Q: What does transition-state theory on r2SCAN+rVV10 give for the reaction Hf(NMe2)4 → C8H23HfN4* + H* (by C-H scission; Hf(NMe2)4 = tetrakis(dimethylamido)hafnium) at a full inhibitor layer of butanethiol (bound by BuSH → C4H9S* + ½ H2; 5.9 per nm²) on bare Cu(100) surface (supercell area 1.01 nm², p_gas = 10 Pa) (remark: not checked against measurements; a surface atom is drawn up, over an unknown barrier; from a constrained structure, not a true saddle; with estimated vibrations)?
A: The log10 of the prefactor of the reaction from the adsorbed state in s⁻¹ (250 °C) is 9.9 and the log10 of the rate constant of the reaction from the adsorbed state in s⁻¹ (250 °C) is -31.2.

Task: estimate the RPBE//r2SCAN+rVV10 result for the reaction Mo(CO)6 → Mo(CO)5* + CO* on tungsten (110) surface with an ordered (2×1) oxygen adlayer in three-fold hollows at half-monolayer coverage (1.13 nm² of surface per supercell) (remark: r2SCAN+rVV10 missed its lab check on barriers; a bond of the adsorbed molecule is much longer than in the gas).
Answer: activation barrier (from the adsorbed state) 0.35 eV

Task: estimate the optB88-vdW//r2SCAN+rVV10 result for the reaction AlH3(NMe3) → AlH2(NMe3)* + H* (AlH3(NMe3) = trihydrido(trimethylamine)aluminium) at a full inhibitor layer of (dimethylamino)trimethylsilane (bound by SiMe3(NMe2) → SiC5H14N* + ½ H2; 1.9 per nm²), less one molecule per cell, on bare Ru(0001) surface (1.57 nm² of surface per supercell) (remark: not checked against measurements; an unconfirmed saddle).
Answer: transition-state energy (relative to the separated reactants) -3.44 eV and shift of the transition-state energy by the inhibitor (inhibited less uninhibited surface, each at its best site) 0.33 eV

Task: estimate the optB88-vdW//r2SCAN+rVV10 result for the reaction [C8H17S]* + Mo(CO)6 → [C8H17S]Mo(CO)5* + CO at a full inhibitor layer of 1-octanethiol (bound by OctSH → C8H17S* + ½ H2; 5.6 per nm²), less one molecule per cell, on clean TiN(100) (1.78 nm² of surface per supercell) (remark: not checked against measurements; from a constrained structure, not a true saddle; its electronic state is in doubt; the reference layer relaxed to a lower form).
Answer: activation barrier (from the adsorbed state) 3.36 eV

Task: estimate the r2SCAN+rVV10 result for the reaction [C7H5O2]* + MoO2Cl2 → Cl* + [C7H5O2]MoO2Cl* at a full inhibitor layer of benzoic acid (bound by PhCOOH → C7H5O2* + ½ H2; 2.0 per nm²) on bare Mo(110) surface (1.54 nm² of surface per supercell) (remark: not checked against measurements; a lower path may exist; from a constrained structure, not a true saddle; the top may be a constrained point on the way into the layer).
Answer: transition-state energy (relative to the separated reactants) -0.66 eV

Q: What does r2SCAN+rVV10 give for H2 adsorbed on amorphous HfO2 with adsorbed O-Ru(EtCp)* (OH density 6.7 per nm²) from the reaction of Ru(EtCp)(dmpd) with O-H* that releases dimethylpentadiene (Hdmpd) (1.19 nm² of surface per supercell) (remark: one patch of a glass that a learned potential made; the reference surface relaxed to a lower form)?
A: The change in the cell's dipole moment on adsorption (positive if its positive end points outward) is 0.18 e Å, the zero-point correction to the adsorption energy is 0.15 eV and the harmonic entropy of adsorption (250 °C, 1 bar) is -122 J/(mol K).

Q: What does r2SCAN+rVV10 give for tetrakis(dimethylamido)hafnium adsorbed on β-Si3N4(0001) with 6.0 Si-H and 6.0 NH per nm² (1.50 nm² cell) (remark: not checked against measurements)?
A: The molecular adsorption energy (negative if bound) is -0.84 eV.

Task: estimate the rev-vdW-DF2//r2SCAN+rVV10 result for the reaction O-H* + Ru(tmm)(CO)3 → O-Ru(CO)3(tmm·H)* (Ru(tmm)(CO)3 = tricarbonyl(trimethylenemethane)ruthenium) at a full inhibitor layer of (dimethylamino)dimethyl(3,3,3-trifluoropropyl)silane (bound by SiMe2(C2H4CF3)(NMe2) + H* → SiC5H10F3* + C2H7N; 2.1 per nm²), less one molecule per cell, on amorphous SiO2 with 4.1 OH/nm² (1.45 nm² of surface per supercell) (remark: not checked against measurements; one patch of a glass that a learned potential made; the slab has a lower form).
Answer: transition-state energy (relative to the separated reactants) 0.74 eV, activation barrier (from the adsorbed state) 1.34 eV, shift of the transition-state energy by the inhibitor (inhibited less uninhibited surface, each at its best site) 0.50 eV and reaction energy (from the separated reactants to the adsorbed products) -0.44 eV